Calculated properties

WRe3O8 [No. 3] by DFT (r2SCAN) -> ΔH_f -1.76 eV/atom